Within vdW-DF-cx, monoclinic ScNbVMo [Pm] (remark: doubtful: it includes the strain energy of another functional's geometry) is found to have a formation energy of 0.14 eV/atom. orthorhombic GaB3N2As2 [Pmm2] was studied in rev-vdW-DF2 (remark: doubtful: the gap is so narrow that the bands may be inverted), where its hole eff. mass (directional harmonic avg.) equals 0.310 m_0.